Computed values

| Formula | Symmetry | System | Theory | Remark | Result |
|---|---|---|---|---|---|
| LaRuPdSi2 | I-4m2, #119 | - | PBEsol | - | C33 191.5 GPa; C44 97.31 GPa; Poisson's ratio from the Hill-averaged bulk and shear moduli 0.250; longitudinal acoustic velocity (polycrystalline average) 5.717 km s⁻¹; speed of sound (shear waves, polycrystal) 3.301 km s⁻¹; Debye temperature from elastic constants 421.1 K |
| ordered Mg0.25Cd0.25Zn0.5Se | P3m1, #156 | neutral antisite cadmium on the magnesium sublattice, 32-atom cell | DD-r2SCANH | - | calculated max. energy gap near E_F 2.568 eV; calculated energy separation between the highest filled and lowest empty states 2.568 eV |
| LiErNiSn | F-43m, #216 | - | MACE-MPA-0 (machine-learned potential) | - | volume 17.2 Å^3/atom |
| ZrSiO4 | I41/amd | Ga substituting for Si, 1 in 6 | r²SCAN | - | lattice parameter a 6.637 angstrom; unit cell dimension c 6.083 angstrom; mean dopant-site bond length (CN = 4) 1.793 angstrom; ΔV_atom/V_atom 1.973 % |
| rubidium superoxide | - | film, in (100) orientation,, about 10 Å thick, with Cs for the outermost Rb | r²SCAN | - | work function 3.72 eV |
| Ti2VSi2 | P4/mbm, #127 | (100) facet, 9.6 Å film | LDA | - | total magnetic moment per atom 0.06 μB/atom |
| YCuAs2 | I4/mmm, #139 | (100) facet, 7.7 Å film | GAM | - | N(E) within ~0.2 eV of E_F 0.367 states/eV per atom |
| PbN2S2 | P212121 | neutral S-on-Pb antisite, 40-atom cell, from the pure elements | rVV10 | - | defect formation energy 2.47 eV |
| BaMg2AgGe | I4mm, #107 | substitutional zinc impurity at the germanium site, 1 in 5 | PBEsol | - | substitution energy E_sub 1.25 eV |
| Al4B3As7 | Imm2 | Si substituting for B (site 2 of 2), 1 in 6 | HSE06 | - | calculated max. energy gap near E_F 1.106 eV; calculated energy separation between the highest filled and lowest empty states 0.000 eV |
| Ni4CuAl3 | P4/mmm, #123 | neutral copper-site vacancy, 32-atom cell | PBEsol | - | N(E) within ~0.4 eV of E_F 0.487 states/eV per atom |
| CaZrIr4Si4 | P4/mmm, #123 | substitutional bismuth impurity at the silicon site (site 2 of 2), 1 in 16 | r²SCAN | - | N(E) within ~0.4 eV of E_F 0.282 states/eV per atom |
| CsPtF6 | R-3m, #166 | (11-20) facet, 12.0 Å film | HSE06 | - | N(E) within ~0.2 eV of E_F 0.574 states/eV per atom |
| ordered Sr4As0.5P2.5 | I-4, #82 | - | PBEsol | - | N(E) within ~0.4 eV of E_F 0.833 states/eV per atom; VRH shear modulus G 22.96 GPa; polycrystalline Young's modulus (Hill) 58.44 GPa; C11 87.15 GPa; C12 20.18 GPa; C13 20.22 GPa |
| HfNiCuIn | P-3m1, #164 | substitutional tantalum impurity at the hafnium site, 1 in 8 | r²SCAN | - | substitution energy E_sub 1.13 eV |
| Ca3Ga5 | P2_1/m, #11 | neutral hydrogen in an interstitial position, 32-atom cell | r2SCAN-L | - | N(E) within ~0.4 eV of E_F 0.314 states/eV per atom |
| OsRuP4 | P2/m, #10 | (110) facet, 7.5 Å film | vdW-DF-cx | - | work function 4.98 eV |
| YHf2Ni9 | C2/m | - | r2SCAN+rVV10 | - | N(E) within ~0.4 eV of E_F 0.934 states/eV per atom |
| TiCo2Si | - | film, in (110) orientation,, about 8 Å thick, with Rh for the outermost Co | HSE06 | doubtful | N(E) within ~0.2 eV of E_F 0.260 states/eV per atom; maximum site-projected spin moment 1.537 μ_B |
| Ti3W3Al2 | R32, #155 | (10-10) facet, 4.1 Å film | optB88-vdW | doubtful: it includes the strain energy of another functional's geometry | γ_surf 2.20 J/m^2 |
| AlB2PAs2 | Imm2, #44 | (100) facet, 8.8 Å film | WC | - | ionization energy 5.39 eV |
| Sr2Bi2O5 | Pnma | Cd substituting for Bi (site 2 of 2), 1 in 8 | HSE03 | - | calculated max. energy gap near E_F 1.852 eV; calculated energy separation between the highest filled and lowest empty states 0.495 eV; cell spin magnetic moment 1 μ_B; maximum site-projected spin moment 0.476 μ_B |
| Ga3AlB11P15 | P1 | - | r²SCAN | - | calculated max. energy gap near E_F 0.702 eV; calculated energy separation between the highest filled and lowest empty states 0.702 eV |
| Cd6SSe3Te2 | Pm, #6 | neutral antisite selenium on the tellurium sublattice (site 1 of 2), 24-atom cell, from the pure elements | HSE06 | doubtful: it includes the strain energy of another functional's geometry | defect formation energy -0.43 eV |